When vanadium substituting for Zr in m-zirconium oxide (charge +2, spin 1/2, about C1 symmetry, nucleus: Zr with 7 O at 2.03 to 2.23 Å, 2.22 Å from the atom with the most spin) is calculated with r2SCAN on HSE06 geometries (remark: hardly checked against measurements for such a metal; a lower, rearranged state exists; the isotropic part is numerically unsure by about 3 MHz; the isotropic part lacks core polarization; in a test radical the isotropic part was over 25% off the all-electron value), the isotropic ⁹¹Zr hyperfine coupling a is 8.56 MHz.